## Nb4 O5 (space group P4_2/nmc, #137)
r²SCAN results
density: 7.02 g/cc
E_compound − E_competing phases: 14 meV/atom
cohesive energy per atom: 6.85 eV per atom

## In1 O6 Tl3 (space group R-3, #148)
r²SCAN+rVV10 results
magnetic moment: 0.00 μB/atom